Computed values

TiCu2F8 (space group P-3m1, No. 164); BLYP; net magnetization 0.08 μB per atom
Sc3Cu (space group Pnma, No. 62), Ni_Cu, substitution level 1/8; DFT-r2SCAN; unit-cell edge length a 6.253 angstrom; lattice parameter b 8.817 angstrom; c-axis lattice parameter 6.058 angstrom; mean dopant-site bond length (CN = 8) 2.758 angstrom; change in average atomic volume -0.126 %
KLaSiSe4 (space group P21), neutral Se vacancy (site 1 of 4), 28-atom cell, from the pure elements; DFT-r2SCAN; defect formation enthalpy ΔH_f 2.43 eV
AgCuHgSiSe4 (space group I-4, No. 82), In_Hg, substitution level 1/4; LC-ωPBE (remark: doubtful: the run may have ended in a false, metastable or unconverged electronic or spin state); calculated widest band gap in the vicinity of the Fermi level 1.159 eV; calculated energy gap between occupied and unoccupied states 0.000 eV; total magnetic moment per cell 0.500 Bohr magnetons; maximum local spin moment 0.154 Bohr magnetons
(110)-oriented SnS2 surface (space group I-42d, No. 122), t_film = 10.1 Å; sX-LDA; EA 5.00 eV; vs observed: SnS2 (P-3m1): electron affinity 4.16 eV (single crystal, 300 K, slight surface contamination, possible band bending, XPS and IPES)
Ba2AuAg3Sn4 (space group P-4m2, No. 115), neutral V_Ba, 30-atom cell, chemical potentials of the pure elements; SCAN+rVV10 (remark: doubtful: it includes the strain energy of another functional's geometry); defect formation enthalpy ΔH_f 4.18 eV
(10-10)-oriented YScPd surface (space group P-62m, No. 189), t_film = 6.1 Å; r2SCAN+SOC (remark: doubtful: it includes the strain energy of another functional's geometry); surface energy per unit area 1.30 J/m2
(11-20)-oriented HfZr2NbN4 surface (space group R-3m, No. 166), t_film = 6.4 Å; DFT-HSE06; N(E) within ~0.2 eV of E_F 0.290 states/eV per atom
Zr2TiNbN4 (space group P4mm, No. 99), neutral V_N (next to 1 Ti and 5 Zr), periodic cell with 32 atoms; HISS; N(E) within ~0.4 eV of E_F 0.316 states/eV per atom
NaAgF4 (space group Fmmm, No. 69), Mg_Na, substitution level 1/4; DFT-r2SCAN; unit-cell edge length a 7.685 angstrom; lattice parameter b 7.594 angstrom; c-axis lattice parameter 10.29 angstrom; mean dopant-site bond length (CN = 8) 2.157 angstrom; change in average atomic volume -3.932 %
YbCoIn5 (space group P4/mmm, No. 123), neutral V_Co, 28-atom cell, chemical potentials of the pure elements; DFT-r2SCAN; defect formation enthalpy ΔH_f 0.20 eV
KGeCl3 (space group P-1); DFT-HSE06; unit-cell edge length a 5.718 angstrom; lattice parameter b 7.048 angstrom; c-axis lattice parameter 8.114 angstrom
Sr2Au (space group Pnnm), (001) surface, 11.2 Å film; DFT-r2SCAN; N(E) within ~0.2 eV of E_F 0.597 states/eV per atom
MgCdHg2Te4 (space group R3m, No. 160), Zn_Cd, substitution level 1/4; HISS+SOC; calculated widest band gap in the vicinity of the Fermi level 0.770 eV; calculated energy gap between occupied and unoccupied states 0.770 eV
CaGeSeO6 (space group P312), (11-20) surface, 7.3 Å film; rVV10 (remark: doubtful: it includes the strain energy of another functional's geometry); surface energy per unit area 1.19 J/m2
(010)-oriented Sc6Au5Ag surface (space group Cmmm, No. 65), t_film = 7.2 Å; r2SCAN+SOC (remark: doubtful: it includes the strain energy of another functional's geometry); surface energy per unit area 1.24 J/m2
Ta6Al7 (space group R-3m, No. 166); EAM (force field); polycrystalline shear modulus in the Voigt-Reuss-Hill approximation 33.71 GPa; Young's modulus (Voigt–Reuss–Hill average) 92.86 GPa; single-crystal elastic constant C11 174.3 GPa; single-crystal elastic constant C12 105.3 GPa; single-crystal elastic constant C13 100.0 GPa; single-crystal elastic constant C33 174.9 GPa
SbTaO4 (space group Pnna), W substituting for Ta, 1 in 8; DFT-r2SCAN; substitutional energy 3.60 eV
CuAg3Hf2P4 (space group Cm, No. 8); DFT-r2SCAN (remark: doubtful: the cell and its end members may not have kept one structure); alloy formation enthalpy from the P-3m1 parent compounds Cu2HfP2 and Ag2HfP2 11.21 meV atom⁻¹
BaMgCu (space group P4/nmm, No. 129), neutral V_Cu, 24-atom cell, chemical potentials of the pure elements; DFT-HSE06 (remark: doubtful: it includes the strain energy of another functional's geometry); defect formation enthalpy ΔH_f 0.34 eV
Mg2Sn2GeO8 (space group C2/m), (100) surface, 15.0 Å film; vdW-DF3-opt1 (remark: doubtful: it includes the strain energy of another functional's geometry); surface energy per unit area 0.97 J/m2
Sr2SH2 (space group P-3m1); DFT-r2SCAN; unit-cell edge length a 4.216 angstrom; c-axis lattice parameter 6.888 angstrom; ρ_calc 3.277 g/cm³; nearest-neighbor distance averaged over all atoms 2.614 angstrom; average distance d_avg from Sr to the 4 nearest atoms 2.569 angstrom
TiVAl2, (100) slab, thickness ≈ 8 Å, indexed as {110} in the underlying tetragonal cell, Ga substituted for the outermost Al; DFT-r2SCAN; N(E) within ~0.2 eV of E_F 0.682 states/eV per atom
TiHf4NbC6 (space group P3m1, No. 156), P_C (site 1 of 6), substitution level 1/24; DFT-r2SCAN (remark: doubtful); substitutional energy 0.96 eV